Calculated properties

Sn3S2BrCl (Cm), on the lattice of Pb3S2BrCl
functional: DFT (r2SCAN)
remark: without LO-TO splitting
top optical phonon: 263 cm⁻¹